Simulation summary

crystal	case	method	remark	BE(Ru 3d5/2) relative to the Fermi edge with single-line experimental calibration [eV]	ΔEB(Ru 3d5/2) relative to the substrate line [eV]
clean Ru(0001)	surface Ru atom (bonded to H and 9 Ru; level with the adsorbate-free surface's top heavy atom; one of 3 alike) beside intact adsorbed Hf(OtBu)4, surface concentration Γ = 0.63 nm⁻²	RPBE ΔSCF on r2SCAN+rVV10 geometries	its lab check passed, but had no case like this	279.63	-0.37